Simulation summary

elemental silicon-I, tellurium–antimony complex (Te_{Si}–Sb_{Si}), charge 0, spin 1/2, about C3v symmetry, nucleus: Si with 4 Si at 2.34 to 2.36 Å, 5.75 Å from the atom with the most spin, mean of 3 alike; DD-PBE0 on HSE06 geometries (remark: the cell is far too small for this state); local spin population from Voronoi analysis: 0.005 electrons
beta-gallia in No. 12, chlorine–beryllium complex (Cl_{O}–Be_{Ga}), charge +1, spin 1/2, on the Ga site with 4 O at a mean 1.84 Å and the O site with 3 Ga at a mean 1.91 Å, about C1 symmetry, nucleus: Ga with 6 O at 1.91 to 2.10 Å, 2.1 Å from the atom with the most spin; PBEsol on HSE06 geometries; local spin population from Voronoi analysis: -0.004 electrons
wurtzite AlN in P63mc, Hf on Al's site next to Hf on Al's site, charge -1, spin 1/2, about Cs symmetry, nucleus: Al with 4 N at 1.85 to 1.91 Å, 3.34 Å from the atom with the most spin, mean of 2 alike; DD-PBE0 on HSE06 geometries; local spin population from Voronoi analysis: 0.003 electrons
baddeleyite-type hafnium dioxide, lanthanum–fluorine complex (La_{Hf}–F_{O}), charge -1, spin 1/2, on the O site with 3 Hf at a mean 2.08 Å, about C1 symmetry, nucleus: Hf with 7 O at 2.04 to 2.25 Å, 5.62 Å from the atom with the most spin; DD-PBE0 on HSE06 geometries (remark: this charge is never the stable one); local spin population from Voronoi analysis: 0.010 electrons
baddeleyite (zirconium oxide), hydrogen–yttrium complex (H_{i}–Y_{Zr}), charge -1, spin 1/2, about C1 symmetry, nucleus: Zr with 7 O at 2.14 to 2.26 Å and 1 H at 2.35 Å, with the most spin; PBEsol on HSE06 geometries (remark: this charge is never the stable one); local spin population from Voronoi analysis: 0.269 electrons
bixbyite indium sesquioxide in No. 206, tin–carbon complex (Sn_{In}–C_{O}), charge 0, spin 1/2, on the In site with 6 O at a mean 2.18 Å, about C1 symmetry, nucleus: Sn with 5 O at 2.09 to 2.16 Å and 1 C at 2.12 Å, part of the defect, 2.12 Å from the atom with the most spin; DD-PBE0 on HSE06 geometries; local spin population from Voronoi analysis: -0.001 electrons
β-trisilicon tetranitride in No. 176, boron–aluminum complex (B_{Si}–Al_{Si}), charge -1, spin 1/2, about Cs symmetry, nucleus: Si with 4 N at 1.73 to 1.74 Å, 3.39 Å from the atom with the most spin, mean of 2 alike; r2SCAN on HSE06 geometries; local spin population from Voronoi analysis: 0.000 electrons
cubic yttrium(III) oxide in No. 206, nitrogen–germanium complex (N_{O}–Ge_{Y}), charge -1, spin 1/2, on the Y site with 6 O at a mean 2.28 Å, about C1 symmetry, nucleus: Y with 5 O at 2.24 to 2.35 Å and 1 N at 2.30 Å, 3.64 Å from the atom with the most spin; DD-PBE0 on HSE06 geometries (remark: this charge is never the stable one); local spin population from Voronoi analysis: 0.016 electrons
hafnium zirconate (HfZrO4) in No. 7, gold dopant on a hafnium site, polar orthorhombic phase, Hf and Zr in alternate (001) planes, charge 0, spin 1/2, about C1 symmetry, nucleus: Zr with 7 O at 2.02 to 2.26 Å, 2.13 Å from the atom with the most spin; PBEsol on HSE06 geometries; local spin population from Voronoi analysis: -0.004 electrons
ZB gallium(III) arsenide, vacancy–beryllium complex (V_{As}–Be_{Ga}), charge +1, spin 1/2, about Cs symmetry, nucleus: Ga with 3 As at 2.40 to 2.41 Å, 4.22 Å from the atom with the most spin, mean of 2 alike; r2SCAN on HSE06 geometries (remark: this charge is never the stable one); local spin population from Voronoi analysis: 0.094 electrons
hexagonal La2O3 in P-3m1, N on O's site next to N on O's site, charge -1, spin 1/2, on the O site with 6 La at a mean 2.73 Å and the O site with 4 La at a mean 2.39 Å, about Cs symmetry, nucleus: La with 6 O at 2.35 to 2.74 Å and 1 N at 2.74 Å, 2.74 Å from the atom with the most spin, mean of 2 alike; r2SCAN on HSE06 geometries (remark: this charge is never the stable one); local spin population from Voronoi analysis: 0.011 electrons
4H-carborundum, carbon–carbon complex (C_{Si}–C_{Si}), 4H polytype, charge +1, spin 1/2, on the quasi-cubic site of Si and the quasi-cubic site of Si, about C1 symmetry, nucleus: Si with 4 C at 1.88 to 1.92 Å, 4.29 Å from the atom with the most spin; r2SCAN on HSE06 geometries; local spin population from Voronoi analysis: 0.015 electrons
diamond-cubic germanium, sulfur–vacancy pair (V_{Ge}–S_{Ge}), at the measured lattice, charge -1, spin 1/2, about Cs symmetry, nucleus: Ge with 4 Ge at 2.45 to 2.49 Å, 4.33 Å from the atom with the most spin, mean of 2 alike; PBEsol on HSE06 geometries (remark: probably depends on the cell's size; sensitive to the k-mesh); local spin population from Voronoi analysis: 0.031 electrons
carbon (C) in No. 227, magnesium–vacancy pair (V_{C}–Mg_{C}), charge +1, spin 3/2, about C2h symmetry, nucleus: C with 4 C at 1.53 to 1.56 Å, 4.46 Å from the atom with the most spin, mean of 4 alike; r2SCAN on HSE06 geometries (remark: a state with opposed spins is lower; the ground state is unsure); local spin population from Voronoi analysis: 0.019 electrons
ZrSiO4 in I41/amd, P on Si's site next to Y on Zr's site, charge +1, spin 1/2, about Cs symmetry, nucleus: Si with 4 O at 1.59 to 1.69 Å, 1.69 Å from the atom with the most spin; HSE06; local spin population from Voronoi analysis: -0.015 electrons; s-projected spin magnetization within the atom's PAW sphere: -0.003 electrons; spin-up minus spin-down p occupation in the atom's PAW sphere: -0.010 electrons; d-projected spin magnetization within the atom's PAW sphere: -0.004 electrons
cubic gallium(III) phosphide, vacancy–oxygen complex (V_{Ga}–O_{P}), charge 0, spin 1, about C3v symmetry, nucleus: P with 4 Ga at 2.36 to 2.39 Å, 3.93 Å from the atom with the most spin, mean of 6 alike; PBEsol on HSE06 geometries; local spin population from Voronoi analysis: 0.042 electrons